Task: estimate the r²SCAN result for the Zr₂Sn (101̄0) surface in No. 194 (8.7 Å film).
Answer: surface formation energy 1.72 J/m^2